r²SCAN+SOC predicts that ZrRhGa (P63/mmc) has an average volume per atom of 16 Å^3/atom. HSE predicts that Sc2RuPd (Fm-3m) has a density of states within about 0.2 eV of the Fermi energy of 0.241 states/eV per atom and an average electron speed at the Fermi level of 6.668 10⁵ m/s. SCAN predicts that GeTiO3 (P4mm) has an average volume per atom of 12 Å^3/atom. GW (G₀W₀@r²SCAN) gives Li2Ba2BiSb (Imma) (+2% biaxial strain in the (001) plane) a calculated smallest valence-to-conduction band gap at the same k-point of 0.960 eV. PET-OMat-S (machine-learned potential) gives Cr4Cd2CAs (P-3m1) (remark: not the ground state; doubtful: it relaxed to a cell whose proportions differ from the given one's by over 8%) a Voigt–Reuss–Hill shear modulus of 45.92 GPa, a Young's modulus E in the Hill approximation of 111.6 GPa, a C11 of 121.7 GPa, a C12 of 31.11 GPa, a C13 of 38.78 GPa and a C33 of 128.6 GPa. HLE17 gives ordered MgS0.5Te0.5 (I-42d) a mh* (harmonic average over directions) of 1.116 m0. r²SCAN gives CoPSe (cobalt phosphoselenide) (P21/c) (+2.4% biaxial strain in the (100) plane, other dimensions held) a mean biaxial stress (tension positive) of 7.989 GPa. GGA-PBEsol predicts that chalcopyrite zinc silicon diphosphide (I-42d) (-0.8% biaxial strain in the (001) plane) has an average volume per atom of 19 Å^3/atom. MACE-MPA-0 (machine-learned potential) gives Hf2MnNi2 (Immm) (remark: without LO-TO splitting) a top zone-centre optical mode of 251 1/cm. r²SCAN gives SrPb5Te6 (C2/m) (+1.5% biaxial strain in the (001) plane) an average volume per atom of 36 Å^3/atom. r²SCAN predicts that Cs2UCl6 (dicesium uranium hexachloride) (P-3m1) has a formation energy per atom of -2.3 eV atom⁻¹. In experiments on it, the formation enthalpy is -476.7 kcal/mol (298 K, solution calorimetry). GGA-PBEsol predicts that Fe6In2SnSb (P-6m2) (no spin) has a density of states within about 0.4 eV of the Fermi energy of 2.093 states/eV per atom and an energy relative to the ferromagnetically initialized state of 362.0 meV per Fe atom. WC predicts that K2NiF4-type Ca2SiO4 (I4/mmm) has a formation energy per atom of -3.0 eV atom⁻¹. In the lab, Ca2SiO4 (β, P21/c) shows a formation enthalpy of -543.7 kcal/mol (298 K). HSE predicts that Ga2AsBi (I-42d) has a calculated band gap of 0.0 eV. rev-vdW-DF2 gives VOF2 (Imm2) (spins up-up-down-down) a highest spin moment of any atom of 1.026 Bohr magnetons and a relative energy (FM start = 0) of -0.264 meV per V atom. r²SCAN gives Re2MoTe6 (P-6m2) a calculated band gap of 0.0 eV. HLE16 gives LuBiH2O2S2 (Pm) (remark: doubtful) a mh* (harmonic average over directions) of 1.663 m0. WC predicts that Ba2Ag2Zn4GaPb (C2) (-2.4% uniaxial strain along [010], other dimensions held) has a density of states within about 0.2 eV of the Fermi energy of 0.444 states/eV per atom. HSE predicts that Ag3TaSSe3 (R3m) (-2% biaxial strain in the (11-20) plane) has a unit-cell parameter c of 10.87 Å, a calculated density of 5.372 g cm⁻³, a mean nearest-neighbour (NN) spacing of 2.451 Å, a shortest Se–X distance (X in the first shell) of 2.455 Å, a first-shell Se bond distance (max.) of 2.648 Å and an out-of-plane strain ε⊥ for the (11-20) orientation of 1.643 %. GGA-PBEsol predicts that Li2Al2GeO6 (C2/m) has an average distance from the Li site to its 4 nearest neighbors of 2.122 Å. r²SCAN gives C2H2N2S (Pnma) (at 4 GPa) a calculated band gap of 2.2 eV. r²SCAN predicts that Pt2Ga (P63/mmc) (on the lattice of Pt2Al) has a density of states within about 0.2 eV of the Fermi energy of 0.276 states/eV per atom. r²SCAN gives CuPt2NiAl4 (Cmmm) a calculated band gap of 0.0 eV. WC gives CoNi3SiGe (P3m1) (remark: doubtful: it includes the strain energy of another functional's geometry) a formation energy per atom of -0.4 eV atom⁻¹. r²SCANh+SOC gives Pb4Sn2S3Se3 (Cm) (-1.5% biaxial strain in the (100) plane) a calculated smallest valence-to-conduction band gap at the same k-point of 0.441 eV. rVV10 gives C6H6Br2N2O (P-1) (on the lattice of C6H6I2N2O) (remark: doubtful) an average electron effective mass of 3.86 m0. r²SCAN predicts that Au8Zn2Al (C2/m) (-2% biaxial strain in the (100) plane) has a first-shell Al bond distance (max.) of 3.288 Å and an out-of-plane strain ε⊥ for the (100) orientation of 3.614 %. r²SCAN predicts that V2Pt3 (Immm) (at 1.5 GPa) has an average volume per atom of 14 Å^3/atom. TM predicts that Ag5SbO4Se (P4/nmm) (remark: doubtful: it includes the strain energy of another functional's geometry) has a formation energy per atom of -0.5 eV atom⁻¹. EAM (force field) predicts that Mo7Co6 (R-3m) (+1.5% uniaxial strain along [1-100]) has an E_strain of 2.348 meV per atom and an axial stress under uniaxial loading (tensile positive) of 3.574 GPa. optB88-vdW gives TaMo3 (Immm) (-1% uniaxial strain along [001]) a density of states within about 0.2 eV of the Fermi energy of 0.489 states/eV per atom and an average electron speed at the Fermi level of 7.507 10⁵ m/s. GGA-PBEsol predicts that ScInTeS5 (P1) has an average volume per atom of 27 Å^3/atom.